Calculated properties

Crystal & Symmetry & System & Functional & Work function [eV] \\
\hline
Hf$_{3}$NiC(130) surface & No. 63 & no spin & DFT-r2SCAN & 3.9 \\
Fe$_{2}$MnGe(110) surface & No. 225 & - & DFT-r2SCAN & 4.6 \\